Calculated properties

| crystal | space group | theory | result |
|---|---|---|---|
| Ni$_{7}$Si | No. 187 | DFT-LDA | net magnetic moment μ 0.2 μB/atom |
| C$_{12}$H$_{12}$Cl$_{12}$ | No. 2 | r²SCAN+rVV10 | formation energy per atom -0.2 eV atom⁻¹ |